Calculated properties

| formula | system | method | remark | electron-impact ionization rate coefficient (Maxwellian electrons, kT = 2 eV) [m³/s] | electron-impact ionization rate coefficient (Maxwellian electrons, kT = 3 eV) [m³/s] | electron-impact ionization rate coefficient (Maxwellian electrons, kT = 5 eV) [m³/s] | electron-impact ionization rate coefficient (Maxwellian electrons, kT = 10 eV) [m³/s] |
|---|---|---|---|---|---|---|---|
| gaseous Ti(NMe2)3(SMe) | name: tris(dimethylamido)(methanethiolato)titanium | binary-encounter-Bethe (BEB) theory on Hartree-Fock orbitals with an ωB97M-V threshold | not checked against measurements | 1.2e-15 | 8.2e-15 | 4.7e-14 | 2.3e-13 |
| gaseous V(O)Et3 | name: triethyloxovanadium | binary-encounter-Bethe (BEB) theory on Hartree-Fock orbitals with an ωB97M-V threshold | not checked against measurements | 4.2e-16 | 3.5e-15 | 2.4e-14 | 1.4e-13 |
| gaseous Si(OMe)3(dmp) | name: (3-dimethylaminopropyl)trimethoxysilane | binary-encounter-Bethe (BEB) theory on Hartree-Fock orbitals with an ωB97M-V threshold | not checked against measurements | 6e-16 | 4.7e-15 | 3.3e-14 | 1.9e-13 |
| gaseous SiH2(OMe2) | name: (dimethyl ether)dihydridosilicon | binary-encounter-Bethe (BEB) theory on G0W0 levels//ωB97X-D3(BJ) | not checked against measurements | 9.8e-16 | 5.3e-15 | 2.5e-14 | 1.1e-13 |
| gaseous TaCl4(StBu) | name: (tert-butanethiolato)tetrachlorotantalum | binary-encounter-Bethe (BEB) theory on G0W0 levels//ωB97X-D3(BJ) | not checked against measurements | 7.1e-16 | 6.5e-15 | 4.5e-14 | 2.4e-13 |
| gaseous As(OH)(OiPr)2 | name: hydroxydiisopropoxyarsine | binary-encounter-Bethe (BEB) theory on Hartree-Fock orbitals with an ωB97M-V threshold | not checked against measurements | 2.8e-16 | 2.7e-15 | 2.2e-14 | 1.3e-13 |
| gaseous S3 | name: trisulfur | binary-encounter-Bethe (BEB) theory on G0W0 levels//ωB97X-D3(BJ) | not checked against measurements | 4.9e-16 | 3.6e-15 | 2.1e-14 | 9.4e-14 |
| gaseous AuCl2 | name: gold dichloride | binary-encounter-Bethe (BEB) theory on G0W0 levels//ωB97X-D3(BJ) | not checked against measurements | 2.4e-16 | 2.3e-15 | 1.6e-14 | 8.8e-14 |